Simulation summary

At the DFT-HSE06 level, cubic Cs2KMoI6 in Fm-3m, cubic shows a formation energy from the elements of -1.24 eV per atom.

At the r²SCAN+rVV10 level, tetragonal Ca2Au2SeTeF2 in P4mm, tetragonal shows a formation energy from the elements of -2.01 eV per atom.

According to rSCAN, orthorhombic MoAl in Cmmm, orthorhombic (remark: doubtful: it includes the strain energy of another functional's geometry) has a formation energy from the elements of -0.16 eV per atom.

At the DFT-r2SCAN level, Mg2HgZnS4 in P3m1 shows a formation energy from the elements of -1.12 eV per atom.

According to DFT-HSE06, CsNaCdS2 in I-4m2 has a formation energy from the elements of -1.06 eV per atom.

According to DFT-r2SCAN, La5AuS8 in I-4 has a formation energy from the elements of -2.19 eV per atom.

According to LAK, tetragonal WNi4 in I4/mmm, tetragonal (remark: doubtful: it includes the strain energy of another functional's geometry) has a formation energy from the elements of 0.15 eV per atom.

According to PET-OMat-S (machine-learned potential), tetragonal LaCuGe3 in I4mm, tetragonal has a formation energy from the elements of -0.45 eV per atom.

According to vdW-DF2, monoclinic CsRb5Cl2Br4 in C2/m, monoclinic has a formation energy from the elements of -2.13 eV per atom.

At the DFT-r2SCAN level, Cs2ThIBr5 in Cm shows a formation energy from the elements of -2.15 eV per atom.

According to DFT-PBEsol, tetragonal SrZr2Pt2 in I4/mmm, tetragonal has a formation energy from the elements of -0.79 eV per atom.

At the PET-MAD-S 1.6 (machine-learned potential) level, trigonal Pb3S2Se in P-3m1, trigonal shows a formation energy from the elements of -0.70 eV per atom.